| crystal | case | functional | remark | result |
|---|---|---|---|---|
| interstitial oxygen in amorphous indium gallium oxide (In:Ga = 1:5) | charge -2, as an oxide ion, with O bonded to Ga at 1.91 Å, Ga at 1.94 Å, In at 2.10 Å | DFT-r2SCAN | a learned potential made the glass | highest harmonic wavenumber of the defect's atoms, with the host held 586 cm-1; Bader charge of that O -1.28 e |
| O-site F in amorphous In-Ga mixed oxide ([In]:[Ga] = 2:1) | q = +1, fluoride, d(F–Ga) = 1.88 Å, d(F–In) = 2.47 Å | DFT-r2SCAN | a learned potential made the glass | highest harmonic wavenumber of the defect's atoms, with the host held 419 cm-1; Bader charge of that F -0.80 e |
| F_O in amorphous In-Ga-Zn-O (In:Ga:Zn = 1:1:4) | total charge +1, fluoride configuration, first shell of F: Ga/Zn/Zn at 1.93/2.04/2.27 Å | DFT-r2SCAN | a learned potential made the glass | highest harmonic wavenumber of the defect's atoms, with the host held 388 cm-1; Bader charge of that F -0.79 e |
| interstitial fluorine in amorphous gallium zinc oxide (Ga:Zn = 2:1) | total charge -1, fluoride configuration, first shell of F: Ga/Zn/Zn at 1.99/2.07/2.40 Å | DFT-r2SCAN | a learned potential made the glass | highest harmonic wavenumber of the defect's atoms, with the host held 396 cm-1; Bader charge of that F -0.81 e |
| O-site N in amorphous In-Ga mixed oxide ([In]:[Ga] = 1:1) | charge -1, as a nitride ion, with N bonded to In at 2.06 Å, In at 2.07 Å, In at 2.09 Å | DFT-r2SCAN | a learned potential made the glass | highest harmonic wavenumber of the defect's atoms, with the host held 649 cm-1; Bader charge of that N -1.45 e |
| F on O's site in amorphous In-Ga-Zn oxide (In:Ga:Zn = 2:1:2) | charge +1, as a fluoride ion, with F bonded to Zn at 2.09 Å, Zn at 2.24 Å, In at 2.28 Å | DFT-r2SCAN | a learned potential made the glass | highest harmonic wavenumber of the defect's atoms, with the host held 299 cm-1; Bader charge of that F -0.82 e |
| O-site Cl in amorphous Ga-Zn mixed oxide ([Ga]:[Zn] = 1:2) | charge +1, as a chloride ion, with Cl bonded to Zn at 2.27 Å, Zn at 2.41 Å, Zn at 2.54 Å | DFT-r2SCAN | a learned potential made the glass | highest harmonic wavenumber of the defect's atoms, with the host held 266 cm-1; Bader charge of that Cl -0.64 e |
| Cl_O in amorphous In-Ga-Zn-O (In:Ga:Zn = 10:1:1) | charge +1, as a chloride ion, with Cl bonded to Ga at 2.41 Å, In at 2.63 Å, In at 2.77 Å | DFT-r2SCAN | a learned potential made the glass | highest harmonic wavenumber of the defect's atoms, with the host held 296 cm-1; Bader charge of that Cl -0.67 e |
| chlorine substituting for oxygen in amorphous InGaZnO₄ | charge +1, as a chloride ion, with Cl bonded to Ga at 2.37 Å, In at 2.43 Å, In at 2.58 Å | DFT-r2SCAN | a learned potential made the glass; a lower form of another sort isn't counted | highest harmonic wavenumber of the defect's atoms, with the host held 352 cm-1; Bader charge of that Cl -0.65 e |
| Cl on O's site in amorphous In-Ga-Zn oxide (In:Ga:Zn = 1:1:2) | charge +1, as a chloride ion, with Cl bonded to Zn at 2.35 Å, Zn at 2.54 Å, In at 2.96 Å | DFT-r2SCAN | a learned potential made the glass | highest harmonic wavenumber of the defect's atoms, with the host held 222 cm-1; Bader charge of that Cl -0.67 e |
| interstitial fluorine in amorphous indium zinc oxide (In:Zn = 1:2) | charge -1, as a fluoride ion, with F bonded to Zn at 2.13 Å, Zn at 2.14 Å, In at 2.49 Å | DFT-r2SCAN | a learned potential made the glass | highest harmonic wavenumber of the defect's atoms, with the host held 282 cm-1; Bader charge of that F -0.82 e |
| fluorine substituting for oxygen in amorphous Ga₂O₃ | charge -1, as a fluoride ion, with two electrons trapped near it, with F bonded to Ga at 2.02 Å, Ga at 2.29 Å | DFT-r2SCAN | a learned potential made the glass; the ion has left its site, so it's more like an interstitial near a neutral vacancy | highest harmonic wavenumber of the defect's atoms, with the host held 395 cm-1; Bader charge of that F -0.82 e |